Simulation summary

Calculations on cubic HfRuCoAl (space group F-43m, No. 216) with r2SCAN meta-GGA yield an atomic volume of 14.3 Å³/atom.